DFT results

According to rev-vdW-DF2, dissociation of adsorbed Mo(CH2CCH2) into Mo* and CH2CCH2* on Mo(321) has a Mo-C distance in the transition state (breaking bond) of 3.58 Å, a magnitude of the transition state's imaginary frequency (rigid slab) of 55 cm-1, a net Bader charge on the adsorbate in the transition state of -0.96 e and a zero-point correction to the forward barrier of 0.06 eV.